Simulation summary

DD-RSH-CAM predicts that a substitutional beryllium impurity at the silicon site (Be_Si) in zinc-blende GeSi (F-43m) has a distance from the Be atom to its nearest neighbour, Ge (charge -1) of 2.23 Å and a displacement of the Be atom from the lattice site (charge -1) of 0.05 Å.